{"formula": "WIr2B3", "sg": "P-6m2", "case": "no spin", "xc": "r²SCAN", "cell volume per atom [Å³ per atom]": 10.9}
{"formula": "BiMnTaO6", "sg": "P-31c", "xc": "r²SCAN+U", "cell volume per atom [Å³ per atom]": 12.6}